DFT results

- (112̄0) rhombohedral TiMoC surface in R3m, 6.0 Å thick film: PBEsol+DMFT largest lasting moment of a d shell in the paramagnet 0.180 μB, largest instantaneous moment of a d shell 1.771 μB, mass enhancement of the quasiparticles 1.151
- (112̄0) trigonal YCuS₂ surface in P3m1, 5.8 Å thick film: r2SCAN mean distance to the nearest neighbour 2.351 Å, distance between the film's outermost nuclei 4.191 Å, shortest distance between two atoms 2.212 Å